DFT results

Compound; Space group; System; Functional; Calculated min. direct gap [eV]
Ge2AlTaO6; Fm-3m, no. 225; -; DFT-PBEsol; 1.993
antifluorite lithium telluride; Fm-3m, no. 225; +1.5% uniaxial strain along [001]; DFT-PBE; 3.104